DFT results

strained cells' levels (r²SCAN, without spin-orbit coupling) predicts that Bi2MgTe4 (R-3m) has a deformation potential E_def of the valence band of 5.4 eV.

r²SCAN predicts that ReZr8(12-32) (R-3) has a work function Φ of 3.34 eV.

Meep, on r²SCAN with the gap of HSE06 gives rock-salt chromium(III) nitride a 365 nm extinction ratio as a wire-grid polarizer of 25.1 dB and a WGP transmission T (λ = 365 nm) of 67 %.

r²SCAN predicts that Ce2O2Se (P-3m1) has a computed band gap of 0.45 eV.

r²SCAN+rVV10 predicts that Al2BeSiN4 (I-4) has a computed band gap of 4.00 eV.

r²SCAN gives TaTi2O2N3 (Cmcm) (temperature: 300) a maximum directional lattice thermal conductivity at room temperature from the Boltzmann transport equation with r2SCAN of 11.27 W/m·K, a r2SCAN-BTE orientationally averaged lattice thermal conductivity at room temperature in the isotopically pure limit of 10.20 W/m·K, a 4-phonon to total scattering rate ratio for heat-carrying modes (phonon BTE, r2SCAN, 300 K) of 5.6 %, a phonon mean free path at which the normalized cumulative κL reaches 0.5 (BTE with r2SCAN, T = 300 K) of 80.2 nm, an a-axis lattice thermal conductivity at room temperature (r2SCAN, phonon BTE) of 10.78 W/m·K and a lattice thermal cond. κ_latt ∥ b (T = 300 K, r2SCAN, Boltzmann eq.) of 8.49 W/m·K.

PBEsol gives tetragonal Mo5Si3 (I4/mcm) an E_form of -0.31 eV/atom. Experimentally, it has a formation enthalpy of -285 kJ/mol, or -0.369 eV/atom (298 K).

r²SCAN predicts that La2Ti4O11 (P63) has a crystal density of 5.53 g/cm3, a decomposition energy (negative if stable) of 52 meV atom⁻¹ and an energy of cohesion of 6.89 eV/atom.

r²SCAN predicts that FeMnSi2(102) (P21) has a work function Φ of 4.46 eV.

HSE06 gives MoIn2LiF6 (Fm-3m) (wavelength: 193) a n(193 nm, HSE06) of 1.69 and a birefringence at 193 nm from the HSE06 band structure of 0.000.

PBEsol, for the best-conducting or the mean polarisation gives Al4Pt2Li (R-3m) (wavelength: 800, thickness: 10) an energy ħω_pl of the lowest plasma resonance (highest-conductivity or mean polarisation) of 2.47 eV.

r²SCAN+rVV10 gives Tl3CsBr4 (Pm-3m) an average volume per atom of 38.7 Å3/atom.